{"formula": "2H-Si", "xc": "LC-ωPBE", "remark": "doubtful: it includes the strain energy of another functional's geometry", "energy difference ΔE with respect to the P43212 phase [meV per atom]": -192.3}